Simulation summary

r²SCAN ΔSCF on r²SCAN+rVV10 geometries run on AlN(0001), with three F for every four top Al atoms, surface Al atom (bonded to 3 N and F; 1.8 Å below the adsorbate-free surface's top heavy atom) beside intact adsorbed EtSH, coverage 1.00 per nm² (remark: its lab check passed, but had no case like this; the slab has an unscreened polarization field; a bond of the surface opens) finished: Al 2p3/2 final-state shift vs. the substrate line = 0.29 eV